Simulation summary

[harmonic transition-state theory on r2SCAN+rVV10//rev-vdW-DF2] reaction Zr(cyclo[C(CH2)CHCHCHCH])* → Zr* + cyclo[C(CH2)CHCHCHCH]* on Si-terminated ZrSi2(021) (axes c < a < b) (remark: the same calculation in rev-vdW-DF2 missed its lab check on barriers; a much lower path may exist): log10 of the forward rate constant in s⁻¹ at 200 °C = -13.7, log10 of the forward rate constant in s⁻¹ at 300 °C = -9.0, log10 of the forward rate constant in s⁻¹ at 400 °C = -5.7, common logarithm of the rate constant of the back reaction in s⁻¹ per site, at 300 °C and unit coverages = 4.0
[harmonic transition-state theory on optB88-vdW//rev-vdW-DF2] decomposition of Al(CH3)2Cl* to Al(CH3)2* + Cl* over Al/Sc-terminated Al3Sc(111) in the presence of preadsorbed atomic iodine (5.2 atoms/nm²), A = 1.16 nm² (remark: the same calculation in rev-vdW-DF2 missed its lab check on clean surfaces' barriers; the layer rearranges into a higher form than its reference, and a lower one may exist; the saddle has no imaginary mode on a rigid slab; may be too fast, as any rise to the separated fragments isn't counted): log10 of the forward rate constant in s⁻¹ at 200 °C = 8.0, log10 of the forward rate constant in s⁻¹ at 300 °C = 8.8, log10 of the forward rate constant in s⁻¹ at 400 °C = 9.3
[harmonic transition-state theory on r2SCAN+rVV10//rev-vdW-DF2] reaction Ru(CH3NC(CH3)NCH2)(Me-amd)* → Ru(Me-amd)* + CH3NC(CH3)NCH2* on Ru(10-15), Me-amd: N,N'-dimethylacetamidinate (remark: the same calculation in rev-vdW-DF2 missed its lab check on barriers): log10 of the forward rate constant in s⁻¹ at 200 °C = 10.6, log10 of the forward rate constant in s⁻¹ at 300 °C = 10.9, log10 of the forward rate constant in s⁻¹ at 400 °C = 11.2, common logarithm of the rate constant of the back reaction in s⁻¹ per site, at 300 °C and unit coverages = 6.6
[harmonic transition-state theory on RPBE//rev-vdW-DF2] the reaction Rh(Me-amd)(CO)2* → Rh(CH3NC(CH3)NCH2)(CO)2* + H* on Rh(111) precovered with 10.2 Si per nm², 1.57 nm² cell, Me-amd: N,N'-dimethylacetamidinate (remark: the surface itself rearranges; may be too fast, as any rise to the separated fragments isn't counted): log10 of the forward rate constant in s⁻¹ at 200 °C = -2.2, log10 of the forward rate constant in s⁻¹ at 300 °C = 0.4, log10 of the forward rate constant in s⁻¹ at 400 °C = 2.3
[harmonic transition-state theory on r2SCAN+rVV10//rev-vdW-DF2] surface reaction Ni(CH3CH(CH3)NC(CH3)NC(CH3)CH3)(ads) → Ni(ads) + CH3CH(CH3)NC(CH3)NC(CH3)CH3(ads) on NiAl(100) (Al termination) (remark: the same calculation in rev-vdW-DF2 missed its lab check on barriers; an earlier saddle may be higher): log10 of the forward rate constant in s⁻¹ at 200 °C = -1.1, log10 of the forward rate constant in s⁻¹ at 300 °C = 1.2, log10 of the forward rate constant in s⁻¹ at 400 °C = 2.9, common logarithm of the rate constant of the back reaction in s⁻¹ per site, at 300 °C and unit coverages = 0.3
[harmonic transition-state theory on RPBE//rev-vdW-DF2] the reaction MoH(Cp)* → MoH* + (Cp)* on Mo(110) (remark: an adsorbate's ring lies on the surface, and has nearly left its metal): log10 of the forward rate constant in s⁻¹ at 200 °C = 9.1, log10 of the forward rate constant in s⁻¹ at 300 °C = 9.8, log10 of the forward rate constant in s⁻¹ at 400 °C = 10.3
[harmonic transition-state theory on r2SCAN+rVV10//rev-vdW-DF2] reaction Ir(CH2CHCHCH2)(Cp)* → Ir(CH2CHCHCH)(Cp)* + H* on Ir(100) (remark: the same calculation in rev-vdW-DF2 missed its lab check on barriers): log10 of the forward rate constant in s⁻¹ at 200 °C = -2.6, log10 of the forward rate constant in s⁻¹ at 300 °C = 0.2, log10 of the forward rate constant in s⁻¹ at 400 °C = 2.1, common logarithm of the rate constant of the back reaction in s⁻¹ per site, at 300 °C and unit coverages = -35.8, log10 γ at 300 °C, γ = reaction probability per gas-surface collision = -0.6
[harmonic transition-state theory on RPBE//rev-vdW-DF2] the reaction SiBr3Cl* → SiBr2Cl* + Br* on Mo/Si-terminated tetragonal MoSi2(110) (remark: the barrier may be too low, as DFT didn't follow the whole path): log10 of the forward rate constant in s⁻¹ at 200 °C = 10.3, log10 of the forward rate constant in s⁻¹ at 300 °C = 10.7, log10 of the forward rate constant in s⁻¹ at 400 °C = 11.0, common logarithm of the rate constant of the back reaction in s⁻¹ per site, at 300 °C and unit coverages = 5.0, log10 γ at 300 °C, γ = reaction probability per gas-surface collision = 0.0
[harmonic transition-state theory on rev-vdW-DF2] conversion of adsorbed N2H4 and adsorbed iodine into adsorbed NH2NH and adsorbed HI on Hf/N-terminated HfN(100) (remark: this method missed its lab check on barriers; freeing the products takes more than this barrier; a lower minimum lies just before the saddle; probably too high; no saddle, and the path may rise further; a reactant or product has no intact minimum): log10 k_fwd (s⁻¹ per site, unit coverages) at 200 °C = -1.7, log10 k_fwd (s⁻¹ per site, unit coverages) at 300 °C = 1.1, log10 k_fwd (s⁻¹ per site, unit coverages) at 400 °C = 3.0
[harmonic transition-state theory on r2SCAN+rVV10//rev-vdW-DF2] reaction Si2H6* → 2 SiH3* on Ni/Si-terminated NiSi(111) precovered with 0.6 iPr-dad per nm², 1.54 nm² cell, iPr-dad: 1,4-diisopropyl-1,4-diazabutadiene (remark: the same calculation in rev-vdW-DF2 missed its lab check on clean surfaces' barriers; an adsorbed state may be short-lived): log10 of the forward rate constant in s⁻¹ at 200 °C = 7.9, log10 of the forward rate constant in s⁻¹ at 300 °C = 8.7, log10 of the forward rate constant in s⁻¹ at 400 °C = 9.3
[harmonic transition-state theory on rev-vdW-DF2] dissociation of adsorbed Al(N(CH3)2)Cl2 into adsorbed Al(N(CH3)2)Cl and Cl on Al/Ru-terminated RuAl(110) (remark: this method missed its lab check on barriers): log10 of the forward rate constant in s⁻¹ at 200 °C = 10.0, log10 of the forward rate constant in s⁻¹ at 300 °C = 10.5, log10 of the forward rate constant in s⁻¹ at 400 °C = 10.9, common logarithm of the rate constant of the back reaction in s⁻¹ per site, at 300 °C and unit coverages = 11.7, log10 γ at 300 °C, γ = reaction probability per gas-surface collision = 0.0
[harmonic transition-state theory on r2SCAN+rVV10//rev-vdW-DF2] reaction Al(Me-amd)Cl2* → Al(Me-amd)Cl* + Cl* on Al/Cu-terminated η2-CuAl(001) (axes b < c < a), Me-amd: N,N'-dimethylacetamidinate (remark: the same calculation in rev-vdW-DF2 missed its lab check on barriers): log10 of the forward rate constant in s⁻¹ at 200 °C = 7.7, log10 of the forward rate constant in s⁻¹ at 300 °C = 8.5, log10 of the forward rate constant in s⁻¹ at 400 °C = 9.1, common logarithm of the rate constant of the back reaction in s⁻¹ per site, at 300 °C and unit coverages = 4.7, log10 γ at 300 °C, γ = reaction probability per gas-surface collision = 0.0